First-principles data

* C$_{4}$H$_{4}$TlI$_{3}$N$_{2}$ (space group #2), -0.75% [010] uniaxial strain: PBE0+SOC calculated min. direct gap 3.435 eV
* PbAl$_{4}$Pt (space group #123): BEEF-vdW (remark: without LO-TO splitting) highest-frequency Γ mode without LO–TO splitting 309 cm-1
* AlGa$_{7}$S$_{8}$ (space group #156), biaxial ε$_{∥}$ = -1%, (0001) plane: HSE06+D3 V/N 22 Å³ per atom
* Na2PbSiSe4 (space group I-42m): GGA-PBEsol lowest zone-center optical phonon frequency (negative if imaginary) -30.88 cm-1, average high-frequency dielectric constant 7.206, n$_{avg}$ (long-wavelength limit, mean over directions) 2.684, Δn (n$_{e}$ − n$_{o}$) 0.573
* Rh6PtCu (space group C2/m): DFT-LDA density of states N(E) averaged over approximately E$_{F}$ ± 0.2 eV 1.277 states/eV per atom
* Mo$_{3}$Ti (space group #225), biaxial ε$_{∥}$ = +3%, (111) plane: r2SCAN+rVV10 density of states N(E) averaged over approximately E$_{F}$ ± 0.2 eV 0.797 states/eV per atom, Fermi velocity averaged over the Fermi surface 5.532 10⁵ m/s
* GeSe (space group #216): r2SCAN+rVV10 ΔE relative to Pmma 351.9 meV atom⁻¹
* Ir$_{2}$Mo$_{5}$VZr$_{4}$ (space group #38), +1.2% shear deformation between [100] and [001]: r²SCAN density of states N(E) averaged over approximately E$_{F}$ ± 0.4 eV 0.761 states/eV per atom, strain energy E$_{s}$ 0.510 meV atom⁻¹, shear stress component 0.770 GPa
* Mg$_{7}$HgS$_{6}$Se$_{2}$ (space group #156): HLE16 direction-averaged hole mass m$_{h}$ (harmonic mean) 0.772 m0
* C$_{34}$H$_{42}$N$_{6}$NiS$_{4}$ (space group #2): rVV10 (remark: doubtful: the cell isn't fully relaxed) calculated min. direct gap 0.482 eV
* Ru$_{2}$Ta (space group #181): GGA-PBEsol (remark: without LO-TO splitting) highest-frequency Γ mode without LO–TO splitting 222 cm-1
* AlIn$_{3}$P$_{2}$As$_{2}$ (space group #35): GGA-PBEsol direction-averaged hole mass m$_{h}$ (harmonic mean) 0.136 m0
* MoSe$_{2}$ (space group #12), biaxial ε$_{∥}$ = +1.5%, (100) plane: rVV10 strain energy E$_{s}$ 4.617 meV atom⁻¹, average in-plane stress (σ$_{xx}$ + σ$_{yy}$)/2 (tensile > 0) 2.324 GPa
* ScHgCsF$_{6}$ (space group #149): PET-MAD-S 1.6 (machine-learned potential) (remark: without LO-TO splitting) highest-frequency Γ mode without LO–TO splitting 477 cm-1
* Cu$_{2}$GeSe$_{2}$Te (space group #44): PET-OMat-S (machine-learned potential) lowest zone-center optical phonon frequency (negative if imaginary) 51.23 cm-1
* CoFe$_{2}$LaC (space group #123): GGA-PBEsol (remark: without LO-TO splitting) highest-frequency Γ mode without LO–TO splitting 509 cm-1
* CrMoTa$_{2}$N$_{4}$ (space group #187): HSE calculated energy band gap 0.0 eV
* AgTcF$_{6}$ (space group #148): DFT-LDA (remark: doubtful: the average over energy may be far from the value at the Fermi level itself, and can even change the other way) density of states N(E) averaged over approximately E$_{F}$ ± 0.2 eV 1.661 states/eV per atom
* Ta12AlSi5C6 (space group P-62m): r²SCAN E$_{f}$ -0.6 eV per atom
* InNbO4 (space group P2/c), +2% biaxial strain in the (001) plane, other dimensions held: AM05 (remark: doubtful) direction-averaged hole mass m$_{h}$ (harmonic mean) 2.041 m0
* GaPt$_{2}$Mn (space group #225): r²SCAN net magnetic moment μ 1.1 μB per atom
* AgTbLa$_{2}$ (space group #139): HSE net magnetic moment μ 1.7 μB per atom
* F (space group #64): DFT-LDA calculated min. direct gap 2.269 eV
* Fe$_{4}$NbV (space group #216): LDA (VWN) (remark: doubtful) density of states N(E) averaged over approximately E$_{F}$ ± 0.2 eV 1.657 states/eV per atom, spin polarisation near the Fermi level -12.41 %, maximum site-projected spin moment 1.387 Bohr magnetons